| Crystal | Space group | Case | Method | Remark | Result |
|---|---|---|---|---|---|
| Ti3C2Si MAX phase | - | - | LDA | - | density of states within about 0.4 eV of the Fermi level 0.312 states/eV per atom |
| Y3Mn3S8 | R-3m | - | PBEsol | not the ground state | density of states within about 0.4 eV of the Fermi level 0.190 states/eV per atom; spin polarisation near the Fermi level 75.91 %; largest spin moment on one atom 4.105 μB |
| PdAg2GaF6 | P-1 | - | rev-vdW-DF2 | doubtful: the average over energy may be far from the value at the Fermi level itself, and can even change the other way | density of states within about 0.4 eV of the Fermi level 0.283 states/eV per atom |
| Ge10Si5C | P1 | V_{Ge}^{×} center (site 4 of 10), supercell of 32 atoms | r²SCAN | - | density of states within about 0.4 eV of the Fermi level 0.124 states/eV per atom |
| Sc4IrCu2In | R-3m | V_{Ir}^{×} center, supercell of 32 atoms | r²SCAN | - | density of states within about 0.4 eV of the Fermi level 0.664 states/eV per atom |
| ordered Cs0.5Rb0.5Cd4P2Bi | C2/m | - | vdW-DF-cx | - | density of states within about 0.4 eV of the Fermi level 0.129 states/eV per atom |
| SrY4Se5 | R-3m | Lu substituting for Y (site 2 of 2), 25% Lu | LDA | - | density of states within about 0.4 eV of the Fermi level 0.422 states/eV per atom |
| TiMo3N4 | P63/mmc | C substituting for N (next to 6 Mo), 12.5% C | MVS | - | density of states within about 0.4 eV of the Fermi level 0.415 states/eV per atom |
| La4InGa2 | R-3m | - | r²SCAN | - | density of states within about 0.4 eV of the Fermi level 0.890 states/eV per atom |
| Y2Fe2CSi2 | C2/m | Sn_{Si} center, sublattice concentration 1/8 | r²SCAN | - | density of states within about 0.4 eV of the Fermi level 0.454 states/eV per atom |
| Y2Rh3GaGe4 | P-4m2 | - | r²SCAN | - | density of states within about 0.4 eV of the Fermi level 0.448 states/eV per atom |
| CaPd4Al6 | P-6m2 | Al_{i}^{×} center, supercell of 33 atoms | r²SCAN+SOC | - | density of states within about 0.4 eV of the Fermi level 0.302 states/eV per atom |
| HfVBi | I4/mmm | - | PBEsol | - | density of states within about 0.4 eV of the Fermi level 0.856 states/eV per atom; spin polarisation near the Fermi level -13.14 %; largest spin moment on one atom 0.507 μB |
| Ba2ZnGa3Al4 | P-4m2 | V_{Al}^{×} center (site 2 of 3), supercell of 30 atoms | HSE06 | - | density of states within about 0.4 eV of the Fermi level 0.263 states/eV per atom |
| ordered Ta0.75Nb0.25C | Pm-3m | - | rev-vdW-DF2 | - | density of states within about 0.4 eV of the Fermi level 0.323 states/eV per atom |
| Zn2In3 | P6_3/mmc | Hg_{In} center (10-fold site), sublattice concentration 1/18 | HSE06 | - | density of states within about 0.4 eV of the Fermi level 0.340 states/eV per atom |
| Mo6CoPt | P4/mmm | V_{Co}^{×} center, supercell of 32 atoms | HISS | - | density of states within about 0.4 eV of the Fermi level 0.561 states/eV per atom; spin polarisation near the Fermi level -1.87 %; net spin moment of the cell 6.306 μB; largest spin moment on one atom 1.982 μB |
| Nb3Te4 | P63/m | Au substituting for Nb, 1 in 12 | r²SCAN | - | density of states within about 0.4 eV of the Fermi level 0.403 states/eV per atom |
| Zr2NiGe2 | C2/m | Cu substituting for Ni, 1 in 6 | LDA | - | density of states within about 0.4 eV of the Fermi level 0.532 states/eV per atom |
| Zr3S2Te4 | P3m1 | Bi_{Zr} center (site 2 of 3), sublattice concentration 1/12 | rVV10 | - | density of states within about 0.4 eV of the Fermi level 0.296 states/eV per atom |
| Ti4ZnGe7 | I-4m2 | Si_{Ge} center (site 3 of 5), 7.14% Si doping | PBEsol | - | density of states within about 0.4 eV of the Fermi level 0.388 states/eV per atom |
| Ru2Ni5Ge2Si2 | P3m1 | Al_{Ni} center (next to 1 Ge, 3 Ni, 6 Ru and 4 Si), sublattice concentration 1/15 | HSE06 | - | density of states within about 0.4 eV of the Fermi level 0.277 states/eV per atom |
| PtZn3 | Pmmn | Pd_{Pt} center, sublattice concentration 1/8 | r²SCAN+rVV10 | - | density of states within about 0.4 eV of the Fermi level 0.258 states/eV per atom |
| TiTaAlN | P-6m2 | V_{N}^{×} center, supercell of 32 atoms | HSE06 | - | density of states within about 0.4 eV of the Fermi level 0.316 states/eV per atom |